Calculated properties

compound & symmetry & system & theory & remark & result & measured \\
\hline
BeInAlTe$_{4}$ & #82 & - & r2SCAN & - & r2SCAN electronic dielectric constant 7.83 & - \\
β-NaFeO2-type magnesium tin nitride & - & - & r²SCAN+rVV10 & - & E$_{f}$ -0.6 eV/atom & - \\
LaMoO3 & Pnma & - & r²SCAN+U+rVV10 & - & largest site-resolved magnetic moment 1.65 μB; saturation magnetisation μ_0M_s 0.00 T; magnetic energy difference ΔE = E$_{other}$ − E$_{FM}$ (lowest-energy other order) -96 meV per magnetic atom & - \\
La$_{3}$Ga$_{5}$SiO$_{14}$ (lanthanum gallium silicate) & #143 & - & r2SCAN & - & crystallographic density D$_{x}$ 5.73 g/cm3; formation energy with respect to competing phases 1 meV per atom; E$_{coh}$ 5.87 eV/atom & La3Ga5SiO14 (langasite, P321): density = 5.739 g/cm³ (single crystal) \\
Er2GaS & Cmcm & - & r²SCAN+rVV10 & - & bulk elastic modulus 93 GPa & - \\
chalcopyrite copper aluminum sulfide & - & temperature: 300, mass of: Al, mass: 69.7 & Boltzmann equation in r²SCAN+rVV10, with Al's mass set to 69.7 & - & coherence fraction κ$_{C}$/(κ$_{P}$ + κ$_{C}$) at room temperature from r2SCAN BTE calculations with one element's mass modified 1.35 %; four-phonon contribution to the total scattering rate of heat-carrying phonons at room temperature with one element's mass modified (BTE, r2SCAN) 15.2 %; κ-weighted median phonon MFP at room temperature with mass substitution on one element (Boltzmann transport, r2SCAN meta-GGA) 204.2 nm; a-axis lattice thermal conductivity κ$_{lat}$ at room temperature with mass substitution on one element (r2SCAN, phonon BTE) 10.57 W m⁻¹ K⁻¹; r2SCAN lattice thermal conductivity κ$_{lat}$ in the b direction at room temperature from the Boltzmann transport equation with one element's mass altered 10.57 W m⁻¹ K⁻¹; κ$_{ph}$ ∥ c (300 K, phonon BTE, DFT-r2SCAN, modified mass for one element) 11.22 W m⁻¹ K⁻¹ & - \\
GdRhTe & F-43m & (331) surface & r2SCAN & may be polar & surface energy γ 1.1 J m⁻² & - \\
Sc$_{2}$SeS$_{2}$ & #12 & - & r2SCAN & - & net magnetic moment μ 0.0 μB/atom & - \\